Computed values

Crystal & Space group & Functional & Resistivity × MFP, worst axis [×10⁻¹⁶ Ω m²] \\
\hline
Sc$_{5}$Sn$_{2}$Si$_{2}$ & Cmce & DFT (r2SCAN) & 65.4 \\